crystal; space group; system; method; remark; diffusion barrier along [001] without ZPE correction [eV]; migration energy Em along [001] including r2SCAN ZPE [eV]
CuAl2 (copper dialuminide); I4/mcm, No. 140; F diffusing interstitially; RPBE on rescaled r2SCAN geometries; not checked against measurements; 0.31; 0.27